MnFe2Ni (space group P3m1), (11-20) surface, 6.1 Å film by HSE12s (remark: doubtful: the cells may differ in a second way, such as a distortion that only some of them made, so their differences needn't come from the stated change) → E_vac − E_F 3.64 eV
(110) MgNi2Al surface (space group No. 225), film thickness 8.3 Å by BLYP → density of states within about 0.2 eV of the Fermi energy 0.470 states/eV per atom
YAgPd6O8 (space group No. 200), neutral O_i, cell size N_atoms = 32 by optB88-vdW → calculated energy of the lowest unoccupied state relative to the highest occupied state 0.000 eV
FrRbMnF5 (space group No. 47), Co_Mn, site fraction 1/4 by r²SCAN → M_tot per cell 0.000 Bohr magnetons, maximum local spin moment 3.417 Bohr magnetons
L12 Ni3Al, Pb_Ni, dopant: Pb, 16.7% by PBEsol+DMFT → maximum dynamically screened moment of a d shell in the paramagnetic state 0.095 Bohr magnetons, maximum short-time (τ = 0) d-shell moment 0.999 Bohr magnetons
ScRu6P4 (space group No. 187), neutral V_Ru (11-fold site), 33-atom simulation cell, with respect to the elemental phases by HSE (remark: doubtful: it includes the strain energy of another functional's geometry) → E_form 2.07 eV
ordered W0.5Mo0.5S2 (space group No. 7), two-dimensional structure, 1L by DFT-LDA → effective mass of electrons 0.39 m0
InGa3As4 (space group Amm2) by HSE12s+SOC → calculated bandgap 0.90 eV; vs measured: In0.25Ga0.75As (alloy, F-43m): band gap = 1.18 eV (film, strained on GaAs, optical measurement)
(100) EuGa4 surface (space group No. 139), film thickness 8.6 Å by HISS → calculated bandgap 0.00 eV
(010) In2MnZr2Se6 surface (space group No. 12), film thickness 11.3 Å by PBEsol+DMFT → maximum dynamically screened moment of a d shell in the paramagnetic state 4.761 Bohr magnetons, maximum short-time (τ = 0) d-shell moment 4.787 Bohr magnetons
MgY2CoC (space group No. 123), Pd_Co, site fraction 1/6 by r²SCAN → density of states within about 0.4 eV of the Fermi energy 0.573 states/eV per atom
MgPtPd4 (space group No. 65) by EAM (force field) → compression modulus 153 GPa
TaSiC2 (space group No. 115), Zr_Ta, site fraction 1/8 by DFT-LDA (remark: doubtful: it includes the strain energy of another functional's geometry) → substitution energy -0.47 eV
SrH2PbO2Br2 (space group No. 8) by HSE → ΔE_f -1.63 eV atom⁻¹
(11-20) La2GaAl2Ge surface (space group No. 187), film thickness 6.5 Å by r2SCAN+SOC → density of states within about 0.2 eV of the Fermi energy 0.775 states/eV per atom
Ba2ZnSn (space group No. 225) by DFT-LDA → calculated bandgap 0.00 eV
SrNi3Si2 (space group No. 194), neutral B_i, cell size N_atoms = 36 by WC → density of states within about 0.4 eV of the Fermi energy 0.505 states/eV per atom
CsCl-type MnPd, Re_Mn, site fraction 1/16 by r²SCAN → density of states within about 0.4 eV of the Fermi energy 0.507 states/eV per atom, spin polarization near E_F 1.17 %, maximum local spin moment 4.316 Bohr magnetons
Ga6N3As2Sb (space group No. 8) by GGA-PBEsol → density of states within about 0.4 eV of the Fermi energy 0.118 states/eV per atom
Zr5NiZn4 (space group No. 123) by BEEF-vdW → density of states within about 0.2 eV of the Fermi energy 0.795 states/eV per atom
Re3P4 (space group No. 2), neutral V_P (next to 5 Re), cell size N_atoms = 35 by HSE → density of states within about 0.4 eV of the Fermi energy 0.309 states/eV per atom
(100) η-UO3 surface, film thickness 7.8 Å by GGA-PBEsol → E_surf 0.65 J m-2
HfGe (space group No. 63) by HSE (remark: doubtful: it includes the strain energy of another functional's geometry) → ΔE_f -0.70 eV atom⁻¹
PbS (space group P63/mmc), (11-20) surface, 8.1 Å film by GGA-PBEsol → E_surf 0.34 J m-2